Calculated properties

[HSE06 hybrid DFT] CsP2S7V in #5, substitutional antimony on the phosphorus site (Sb(P)), 1-in-6 replacement: calculated largest energy gap near the Fermi level = 1.319 eV, calculated HOMO-LUMO gap = 1.319 eV, total magnetic moment per cell = 4 Bohr magnetons, largest on-site spin moment = 1.847 Bohr magnetons
[PET-OMAD-S (machine-learned potential)] CuIrS2 in #12: ΔEf = -0.30 eV/atom
[DFT (PBEsol)] Cr2MgTe4 in #227, neutral magnesium-on-chromium antisite defect (MgCr), 28 atoms per supercell, pure elements as reference: formation energy = -0.93 eV
[DFT (PBEsol)] Hf3N6NbSc2 in #12, neutral missing nitrogen atom (VN) (site 1 of 2), 36 atoms per supercell, pure elements as reference: formation energy = 3.62 eV
[DFT (PBEsol)] BaCl6InLi in #149, substitutional selenium on the chlorine site (SeCl), 5.56% Se doping: total magnetic moment per cell = 1 Bohr magnetons, largest on-site spin moment = 0.607 Bohr magnetons
[rev-vdW-DF2] PtS4Sn in #12: D_calc = 5.852 g/cm^3, average nearest-neighbor distance = 2.435 Å, avg. distance from S to its 3 NNs = 2.497 Å
[DFT (PBEsol)] Al2Mn(010) in #70, 9.8 Å thick film: D(E) averaged from about 0.2 eV below to about 0.2 eV above EF = 0.553 states/eV per atom, spin polarization around the Fermi energy = -64.60 %, largest on-site spin moment = 2.537 Bohr magnetons
[HSE12s] Al4Pt2Rh in #166: calculated electronic band gap = 0.00 eV
[r²SCAN-L] BaCa4Sr4 in #139: D(E) averaged from about 0.4 eV below to about 0.4 eV above EF = 1.294 states/eV per atom
[r2SCAN meta-GGA] Ag3InSc3Se8 in #166, neutral interstitial scandium (Sc(i)), 30-site supercell: D(E) averaged from about 0.4 eV below to about 0.4 eV above EF = 0.154 states/eV per atom
[BEEF-vdW] La2Sc in R32, (10-10) surface, 5.3 Å film: calculated electronic band gap = 0.00 eV
[BEEF-vdW] GaIn2Sb3 in #4 (remark: doubtful: the k-points may have missed a band edge, or a crossing of bands): calculated HOMO-LUMO gap = 0.058 eV
[r2SCAN meta-GGA] ScPtPdIn in F-43m, (110) surface, 9.2 Å film: specific surface energy = 1.22 J/m2
[HSE06 hybrid DFT] AuH2Li in #166: mean atomic volume = 10.8 Å^3/atom
[DFT (PBEsol)] ZnAlPS in R3m, (11-20) surface, 17.2 Å film: electron affinity = 4.05 eV
[HSE06 hybrid DFT] RuSn2 in I4/mcm: D(E) averaged from about 0.4 eV below to about 0.4 eV above EF = 0.469 states/eV per atom
[HSE06 hybrid DFT] Be17Ta2 in #166, neutral boron interstitial (B(i)), in the beryllium-rich limit, using a cell of 38 atoms (remark: doubtful: it includes the strain energy of another functional's geometry): formation energy = 1.80 eV
[r²SCAN+D3(BJ)] ordered MoSSe0.5Te0.5 in #12, nanosheet, 2-layer-thick film: E_vac − E_VBM = 5.69 eV
[HSE06 hybrid DFT] AlGa3N6Sc2(010) in #65, 19.2 Å thick film: calculated electronic band gap = 1.52 eV
[DFT (PBEsol)] Hf4InRh(110) in #123, 4.6 Å thick film: specific surface energy = 1.79 J/m2
[r2SCAN meta-GGA] Ag2Al7Ca3 in #166, neutral missing calcium atom (VCa) (20-fold site), 48-site supercell: avg. 1NN radial relaxation around the defect (+ outward, − inward) = -0.032 Å, largest host-atom relaxation distance = 0.127 Å
[DFT (PBEsol)] Mo3Ti in #65: mean atomic volume = 15.4 Å^3/atom
[vdW-DF-cx] O5Sr2Zn3, (010)-oriented film, approximately 8 Å thick, indexed in the ordered unit cell, with Hg on the outermost Zn sites: electron affinity = 3.34 eV
[optPBE-vdW] Hf2Ru in P4/mmm, (101) surface, 12.3 Å film (remark: doubtful: it includes the strain energy of another functional's geometry): specific surface energy = 2.33 J/m2